With hybrid DFT (HSE06), we obtain for the (110) face of YSc2Cu in Cmcm (film thickness 4.2 Å) a calculated VBM–CBM gap of 0.00 eV.
Calculations on the (100) face of LaO2 in Immm (film thickness 11.1 Å) with HSE12+SOC yield an electron affinity of 1.78 eV.